Simulation summary

Q: What does DFT (r2SCAN) give for brittle cleavage along a (100) sheet of P solutes occupying Mo lattice sites in Mo (Im-3m) (phosphorus sheet concentration 2.52/nm², equivalent to 1 in every 4 primitive planar cells, neutral supercell, split at an interlayer distance of 1.58 Å) (remark: r2SCAN probably overstates the clean faces' magnetism)?
A: The rigid decohesion energy at an opening of 2.2 Å is 5.662 J m-2 and the ideal work of separation (rigid, fully separated) is 6.638 J m-2.